Calculated properties

r2SCAN meta-GGA predicts that Zr$_6$C$_4$NO (space group C2/m) has a mean distance from C to its 6 nearest neighbours of 2.325 Å and a mean distance from N to its 6 nearest neighbours of 2.328 Å.